We ran rev-vdW-DF2//r²SCAN+rVV10 on the reaction OH* + N2H4 → NHNH2* + H2O (surface group's replacement) on hydroxylated monoclinic HfO2(-111), with 2.3 terminal OH and 2.3 bridging OH per nm² (1.31 nm² cell) (remark: not checked against measurements) and found that its E<sub>ads</sub> before reaction (negative = bound) is -1.63 eV, its ΔE<sub>rxn</sub> (separated reactants → separated products) is -0.20 eV, its net energy change for adsorption plus surface reaction, starting from separated reactants and excluding product desorption is -0.86 eV and its energy cost of releasing the product molecule from the surface into the gas phase is 0.66 eV.
We ran HSE06-D3(BJ)//r²SCAN+rVV10 on the etch step (*Si)3Si(CH3) + HCl(g) → (*Si)3SiCl + CH4(g) (HCl replacing CH3) on CH<sub>3</sub>-Si(111) (every atop Si site bearing one CH<sub>3</sub>) (computational cell spanning 1.15 nm² in the surface plane) (remark: not checked against measurements) and found that its E<sub>ads</sub> of the reactant (negative if bound) is -0.15 eV, its ΔE (separated reactants → separated products) is -1.28 eV, its energy of reaction from infinitely separated reactants to surface-bound products prior to desorption is -1.38 eV and its energy required to desorb the volatile reaction product is 0.10 eV.
We ran rev-vdW-DF2//r²SCAN+rVV10 on the reaction SnH4(g) → SnH3* + H* (dissociative adsorption; SnH3 goes to the Sn atom and H to the Ge atom) at the two atoms of one dimer (bare Ge and bare Sn) on clean Ge(001)-(2×1) (cell cross-section 2.56 nm² parallel to the surface) (remark: not checked against measurements) and found that its reactant adsorption energy (negative if bound) is -0.44 eV and its reaction energy relative to the separated reactants, product at the best site found is -1.32 eV.
We ran RPBE//r²SCAN+rVV10 on the reaction O-SiH2Me* + H2O → O-SiHMe(OH)* + H2 (co-reactant's ligand exchange; following O-H* + SiH3Me → O-SiH2Me* + H2; the grafted Si is bonded to one O of the surface) on α-cristobalite SiO2(101) with 4.9 single silanols per nm² (1.63 nm² cell) (remark: not checked against measurements) and found that its E<sub>ads</sub> before reaction (negative = bound) is -0.28 eV, its ΔE<sub>rxn</sub> (separated reactants → separated products) is -1.06 eV, its net energy change for adsorption plus surface reaction, starting from separated reactants and excluding product desorption is -1.05 eV and its energy cost of releasing the product molecule from the surface into the gas phase is -0.01 eV.
When the reaction O-InCl2* + H2O → O-InCl(OH)* + HCl (co-reactant's ligand exchange; following O-H* + InCl3 → O-InCl2* + HCl; the grafted In is bonded to one O and one OH of the surface) on hydroxylated bixbyite In<sub>2</sub>O<sub>3</sub>(111), OH_br density = 3.4 nm⁻² (br = bridging) (cell cross-section 1.78 nm² parallel to the surface) is calculated with ωB97M-V//r²SCAN+rVV10 (remark: not checked against measurements), the reactant adsorption energy (negative if bound) is -1.04 eV, the ΔE<sub>rxn</sub> from the separated reactants to the separated products is 0.90 eV, the E<sub>rxn</sub> with the gaseous product still adsorbed, relative to the separated reactants is 0.66 eV and the E<sub>des</sub> (product) is 0.24 eV.
We ran HSE06-D3(BJ)//r²SCAN+rVV10 on the reaction SiH2Cl2(g) + NH2* → NH(SiH2Cl)* + HCl(g) (exchange with a surface group; the two bonds swap partners) at a surface Ga atom on otherwise clean GaN(10-10) (a neighbouring N bears H, 1.32 nm² cell) (remark: not checked against measurements) and found that its reactant adsorption energy (negative if bound) is -1.29 eV, its ΔE<sub>rxn</sub> from the separated reactants to the separated products is -0.54 eV, its E<sub>rxn</sub> with the gaseous product still adsorbed, relative to the separated reactants is -0.87 eV and its E<sub>des</sub> (product) is 0.33 eV.
We ran HSE06-D3(BJ)//r²SCAN+rVV10 on the reaction AsH2C(CH3)3(g) → AsHC(CH3)3* + H* (dissociative adsorption; AsHC(CH3)3 goes to the In atom and H to the As atom) at two bonded surface atoms (bare In and bare As) on clean InAs(110) (1.57 nm² cell) (remark: not checked against measurements) and found that its reactant adsorption energy (negative if bound) is -1.18 eV and its energy of reaction, from isolated reactants to product is -1.02 eV.
We ran rev-vdW-DF2//r²SCAN+rVV10 on the reaction N-H* + ZnEt2 → N-ZnEt* + C2H6 (first ligand exchange) on TiN(111), with a full layer of NH in the places of the next N (0.93 nm² cell) (remark: not checked against measurements) and found that its reactant adsorption energy (negative if bound) is -0.49 eV, its ΔE<sub>rxn</sub> from the separated reactants to the separated products is -1.26 eV, its E<sub>rxn</sub> with the gaseous product still adsorbed, relative to the separated reactants is -1.51 eV and its E<sub>des</sub> (product) is 0.24 eV.
When the etch step (*Ge)SiBr3 + H2O(g) → *GeH + SiBr3(OH)(g) (H2O breaking the last Si-Ge back bond) on Ge(111) surface with each topmost Ge atom bonded to one H atom (computational cell spanning 1.25 nm² in the surface plane) is calculated with RPBE//r²SCAN+rVV10 (remark: not checked against measurements), the E<sub>ads</sub> of the reactant (negative if bound) is 0.07 eV, the ΔE (separated reactants → separated products) is -0.86 eV, the energy of reaction from infinitely separated reactants to surface-bound products prior to desorption is -0.71 eV and the energy required to desorb the volatile reaction product is -0.15 eV.
When the reaction O-H* + Pt(MeCp)Me3 → O-Pt(MeCp)Me2* + CH4 (first ligand exchange) on hydroxylated α-Al2O3(0001), with 15.3 bridging OH per nm² (1.37 nm² cell) is calculated with RPBE//r²SCAN+rVV10 (remark: not checked against measurements), the E<sub>ads</sub> before reaction (negative = bound) is 0.28 eV, the ΔE<sub>rxn</sub> (separated reactants → separated products) is 1.15 eV, the reaction energy at the best site found, after byproduct desorption and relative to the separated reactants is 0.66 eV, the net energy change for adsorption plus surface reaction, starting from separated reactants and excluding product desorption is 1.25 eV and the energy cost of releasing the product molecule from the surface into the gas phase is -0.11 eV.
When the etch step PF3(g) → F (on 1 Ga) + PF2 (on 1 As) (PF3 breaking its P-F bond) on GaAs(110) (clean surface) (computational cell spanning 1.35 nm² in the surface plane) is calculated with r²SCAN+rVV10 (remark: not checked against measurements), the E<sub>ads</sub> of the reactant (negative if bound) is -0.54 eV and the ΔE<sub>rxn</sub> from isolated reactants to product is -0.15 eV.
We ran RPBE//r²SCAN+rVV10 on the reaction OH* + HCOOH → O2CH* + H2O (surface group's replacement) on hydroxylated β-Ga2O3(010), with 5.8 terminal OH and 5.8 bridging OH per nm² (1.37 nm² cell) (remark: not checked against measurements) and found that its reactant adsorption energy (negative if bound) is -0.14 eV, its ΔE<sub>rxn</sub> from the separated reactants to the separated products is -0.11 eV, its E(separated products, best site found) − E(separated reactants) is -0.24 eV, its E<sub>rxn</sub> with the gaseous product still adsorbed, relative to the separated reactants is -0.26 eV and its E<sub>des</sub> (product) is 0.15 eV.
When the etch step (*N)(*O)2SiF + H2O(g) → (*O)2SiF(OH) + *NH (H2O breaking the Si-N back bond) on amorphous Si2N2O with 1.7 NH2, 3.4 OH and 3.4 NH per nm² (at the Si that starts bonded to F at 1.59, O at 1.62, O at 1.62 and N at 1.70 Å, whose 1.70 Å bond breaks, 1.18 nm² cell) is calculated with r²SCAN+rVV10 (remark: not checked against measurements; one patch of a glass that a learned potential made; one site of one small amorphous model; the surface is metastable, as it has a lower form), the E<sub>ads</sub> of the reactant (negative if bound) is -0.84 eV.
We ran RPBE//r²SCAN+rVV10 on the reaction O-Zr(OMe)3* + H2O → O-Zr(OH)(OMe)2* + MeOH (co-reactant's ligand exchange; following O-H* + Zr(OMe)4 → O-Zr(OMe)3* + MeOH; the grafted Zr is bonded to two O of the surface) on hydroxylated ZrO<sub>2</sub>(-111) of the monoclinic phase, with 4.5 bridging OH groups per nm² (calculated in a cell of 1.33 square nanometers) (remark: not checked against measurements) and found that its E<sub>ads</sub> before reaction (negative = bound) is -0.47 eV, its ΔE<sub>rxn</sub> (separated reactants → separated products) is 0.10 eV, its reaction energy at the best site found, after byproduct desorption and relative to the separated reactants is -0.09 eV, its net energy change for adsorption plus surface reaction, starting from separated reactants and excluding product desorption is 0.04 eV and its energy cost of releasing the product molecule from the surface into the gas phase is 0.05 eV.
When the ligand transfer F* + HBr → Br* + HF, which hands Br to a top Al atom (originally bonded to 6 F) on α-AlF<sub>3</sub>(01-12) at the hexacoordinated surface site (simulation cell with a 1.92 nm² cross-section parallel to the surface) is calculated with ωB97M-V//r²SCAN+rVV10 (remark: not checked against measurements), the reactant adsorption energy before reaction (negative means binding) is -0.85 eV, the ΔE<sub>rxn</sub> (separated reactants → separated products) is 0.33 eV, the energy change from the separated reactants to the products as adsorbed, desorption not included is -1.11 eV and the reaction energy of the product desorption step is 1.44 eV.
We ran ωB97M-V//r²SCAN+rVV10 on the reaction N-H* + HfI4 → N-HfI3* + HI (first ligand exchange) on β-Si3N4(0001) with 6.0 NH2 and 6.0 NH per nm² (1.50 nm² cell) (remark: not checked against measurements) and found that its reactant adsorption energy (negative if bound) is -1.36 eV.
When the reaction O-Y(MeCp)2* + H2O → O-Y(MeCp)(OH)* + MeCpH (co-reactant's ligand exchange; following O-H* + Y(MeCp)3 → O-Y(MeCp)2* + MeCpH; the grafted Y is bonded to one O and one OH of the surface) on hydroxylated bixbyite Y2O3(111), with 3.1 bridging OH per nm² (1.94 nm² cell) is calculated with HSE06-D3(BJ)//r²SCAN+rVV10 (remark: not checked against measurements), the reactant adsorption energy (negative if bound) is -1.02 eV, the ΔE<sub>rxn</sub> from the separated reactants to the separated products is 0.44 eV, the E(separated products, best site found) − E(separated reactants) is -0.33 eV, the E<sub>rxn</sub> with the gaseous product still adsorbed, relative to the separated reactants is -0.22 eV and the E<sub>des</sub> (product) is 0.65 eV.
We ran rev-vdW-DF2//r²SCAN+rVV10 on the reaction Zn(C2H5)2(g) → ZnC2H5* + C2H5* (dissociative adsorption; ZnC2H5 goes to the P atom and C2H5 to the In atom) at two bonded surface atoms (bare In and bare P) on clean (110) surface of InP (calculated in a cell of 1.47 square nanometers) (remark: not checked against measurements) and found that its E<sub>ads</sub> before reaction (negative = bound) is -0.80 eV and its reaction energy ΔE<sub>r</sub> with respect to the isolated reactants is -1.30 eV.
When the reaction SiH4 → SiH3* + H* (dissociative adsorption) on bare Cu(110) (1.08 nm² cell) is calculated with RPBE//r²SCAN+rVV10 (remark: not checked against measurements), the reactant adsorption energy (negative if bound) is 0.01 eV, the energy of reaction, from isolated reactants to product is -0.17 eV and the reaction energy relative to the separated reactants, product at the best site found is -0.40 eV.
When the reaction (O)2Ti(OiPr)2* + H2O → (O)2Ti(OH)(OiPr)* + iPrOH (co-reactant's ligand exchange; following O-H* + Ti(OiPr)4 → O-Ti(OiPr)3* + iPrOH and then O-H* + O-Ti(OiPr)3* → (O)2Ti(OiPr)2* + iPrOH; the grafted Ti is bonded to two O of the surface) on hydroxylated TiO<sub>2</sub> (anatase) (001), 4.7 terminal OH/nm^2 (cell cross-section 1.28 nm² parallel to the surface) is calculated with RPBE//r²SCAN+rVV10 (remark: not checked against measurements), the reactant adsorption energy (negative if bound) is -0.06 eV, the ΔE<sub>rxn</sub> from the separated reactants to the separated products is 0.04 eV, the E<sub>rxn</sub> with the gaseous product still adsorbed, relative to the separated reactants is 0.19 eV and the E<sub>des</sub> (product) is -0.15 eV.
When the reaction Ga(CH3)3(g) + NH2* → NH(Ga(CH3)2)* + CH4(g) (exchange with a surface group; the two bonds swap partners) at a surface Al atom on otherwise adsorbate-free AlN(10-10) surface (N-H at a neighbouring site, 1.23 nm² periodic surface cell) is calculated with rev-vdW-DF2//r²SCAN+rVV10 (remark: not checked against measurements; the reference surface relaxed to a lower form; the surface rearranged as it relaxed), the reactant adsorption energy (negative if bound) is -1.50 eV.
We ran HSE06-D3(BJ)//r²SCAN+rVV10 on the reaction SiH(NMe2)3 → SiH(NMe2)2* + NMe2* (dissociative adsorption) on bare wurtzite ZnO(10-10) (1.34 nm² cell) (remark: not checked against measurements) and found that its reactant adsorption energy (negative if bound) is -2.43 eV, its energy of reaction, from isolated reactants to product is -2.12 eV and its reaction energy relative to the separated reactants, product at the best site found is -2.65 eV.
We ran rev-vdW-DF2//r²SCAN+rVV10 on the reaction InMe3 → InMe2* + Me* (dissociative adsorption) on Al(111) clean surface (cell cross-section 1.10 nm² parallel to the surface) (remark: not checked against measurements) and found that its reactant adsorption energy (negative if bound) is -0.71 eV and its energy of reaction, from isolated reactants to product is -1.13 eV.
When the ligand transfer F* + Hhfac → hfac* + HF, which hands hfac to a top Zr atom (originally bonded to 6 F) on β-ZrF<sub>4</sub> (-111) surface (simulation cell with a 1.80 nm² cross-section parallel to the surface) is calculated with RPBE//r²SCAN+rVV10 (remark: not checked against measurements), the reactant adsorption energy before reaction (negative means binding) is 0.30 eV, the ΔE<sub>rxn</sub> (separated reactants → separated products) is 0.65 eV, the energy change from the separated reactants to the products as adsorbed, desorption not included is 1.11 eV and the reaction energy of the product desorption step is -0.46 eV.
When the reaction PH3(g) → PH2* + H* (dissociative adsorption; PH2 goes to the Ga atom and H to the Bi atom) at two bonded surface atoms (bare Ga and bare Bi) on bare GaAs(110) surface (cell cross-section 1.35 nm² parallel to the surface) is calculated with HSE06-D3(BJ)//r²SCAN+rVV10 (remark: not checked against measurements), the reactant adsorption energy (negative if bound) is -0.95 eV and the energy of reaction, from isolated reactants to product is 0.00 eV.
We ran HSE06-D3(BJ)//r²SCAN+rVV10 on the ligand transfer F* + SiI(CH3)3 → I* + SiF(CH3)3, which hands I to a top Li atom (originally bonded to 5 F) on LiF(100) (1.18 nm² cell) (remark: not checked against measurements) and found that its reactant adsorption energy before reaction (negative means binding) is -0.65 eV, its energy change from the separated reactants to the products as adsorbed, desorption not included is -0.28 eV and its ΔE (separated reactants → separated products, most stable surface structure found) is -0.26 eV.
When the ligand transfer O* + PF5 → O-PF4* + F*, which hands F to a top Mg atom (originally bonded to 5 O) on unpassivated MgO(100) surface (simulation cell with a 1.41 nm² cross-section parallel to the surface) is calculated with HSE06-D3(BJ)//r²SCAN+rVV10 (remark: not checked against measurements), the reactant adsorption energy before reaction (negative means binding) is -2.94 eV.
When the reaction H2O(g) + CH3* → OH* + CH4(g) (exchange with a surface group; the molecule's H atom bonds to the surface group's C atom, and the rest of the molecule stays on the surface) at a surface In atom on otherwise adsorbate-free InN(10-10) surface (N-H at a neighbouring site, 1.61 nm² periodic surface cell) is calculated with HSE06-D3(BJ)//r²SCAN+rVV10 (remark: not checked against measurements), the reactant adsorption energy (negative if bound) is -0.85 eV, the ΔE<sub>rxn</sub> from the separated reactants to the separated products is -0.52 eV, the E<sub>rxn</sub> with the gaseous product still adsorbed, relative to the separated reactants is -0.81 eV and the E<sub>des</sub> (product) is 0.29 eV.
We ran rev-vdW-DF2//r²SCAN+rVV10 on the etch step H(g) → H (on the site's neighbour Si), with the surface's Si-Si parted (the first reaction of H• near the Ge-Si back bond of (*Ge)(*Si)(*SiCl)GeCl) on Si0.5Ge0.5(100)-(2×1), with one Cl on each dimer atom (near the site: one Si that starts bonded to Si at 2.35, Si at 2.37, Si at 2.38 and Ge at 2.41 Å, 1.22 nm² cell) (remark: not checked against measurements; one random arrangement of the alloy) and found that its E<sub>ads</sub> of the reactant (negative if bound) is -0.07 eV and its ΔE<sub>rxn</sub> from isolated reactants to product is -1.14 eV.
When the reaction AlCH3(g) + H* → AlH(CH3)* (insertion in a surface bond) at a surface C atom at a step's edge on vicinal 4H-SiC(0001) surface with bilayer steps and H termination (cell cross-section 2.62 nm² parallel to the surface) is calculated with RPBE//r²SCAN+rVV10 (remark: not checked against measurements), the reactant adsorption energy (negative if bound) is 0.04 eV and the energy of reaction, from isolated reactants to product is -0.66 eV.
When the etch step SF4(g) → F (on 1 Cu) + SF3 (on 1 O), with the surface's Cu-Cu, Cu-Cu, Cu-Cu, Cu-Cu and Cu-Cu formed, and Cu-Cu, Cu-Cu, Cu-Cu, Cu-Cu and Cu-Cu parted (SF4 breaking its S-F bond) on Cu<sub>2</sub>O(111) (clean surface) (computational cell spanning 1.24 nm² in the surface plane) is calculated with rev-vdW-DF2//r²SCAN+rVV10 (remark: not checked against measurements; the reference surface relaxed to a lower form; the surface is metastable, as it has a lower form), the E<sub>ads</sub> of the reactant (negative if bound) is -0.75 eV and the ΔE<sub>rxn</sub> from isolated reactants to product is -0.85 eV.
When the reaction AsH2C(CH3)3(g) + Cl* → AsHC(CH3)3* + HCl(g) (exchange with a surface group; the molecule's H atom bonds to the surface group's Cl atom, and the rest of the molecule stays on the surface) at a surface Ga atom on otherwise clean GaP(001)(2×4) terminated by heterodimers (next to one H-capped P atom, supercell area 2.36 nm²) is calculated with RPBE//r²SCAN+rVV10 (remark: not checked against measurements), the E<sub>ads</sub> before reaction (negative = bound) is -0.10 eV, the ΔE<sub>rxn</sub> (separated reactants → separated products) is 1.06 eV, the net energy change for adsorption plus surface reaction, starting from separated reactants and excluding product desorption is 0.91 eV and the energy cost of releasing the product molecule from the surface into the gas phase is 0.15 eV.